Computed values

gas-phase dissociative electron attachment e⁻ + ZnEtI → ZnEt + I⁻
functional: ωB97M-V//ωB97X-D3(BJ)
remark: not checked against measurements
thermochemical threshold at 0 K: 0.46 eV

amorphous In2O3, O atom (bonded to 4 In; 3.79 Å from the defect) at an O vacancy (charge +2; the missing O was bonded to 3 In; nearest metals In at 2.5 Å, In at 2.7 Å, In at 2.8 Å, In at 2.9 Å and In at 3.6 Å)
functional: HSE06 on r²SCAN geometries
remark: such values missed their lab check; a learned potential made the glass
¹⁷O quadrupolar coupling constant C_Q: -2.68 MHz

the aqueous cleavage of the Si-O bond of SiF3-OGe(OH)3 (a cluster model of SiGe's oxide) by HF with H3O⁺, 3 further explicit waters, etchant at 1 mol/L, its parts already together, associative path
functional: ωB97M-V/SMD//B3LYP-D4
remark: this method missed its lab check
electronic part (gas phase) of the Gibbs activation barrier at 25 °C: -6.6 kJ/mol
ΔΔG‡_solv (continuum model, 25 °C): -32.9 kJ/mol
ZPE correction to the activation free energy at 25 °C: 15.4 kJ/mol
thermal contribution to the activation enthalpy (excluding zero-point energy) at 25 °C: -3.2 kJ/mol
entropic barrier −TΔS‡ at 25 °C: 65.1 kJ/mol

gas-phase dissociative ionization e⁻ + SiI(OMe) → SiI⁺ + OCH3 + 2 e⁻
functional: B2GP-PLYP-D3(BJ)//ωB97X-D3(BJ)
remark: not checked against measurements
thermochemical threshold at 0 K: 11.82 eV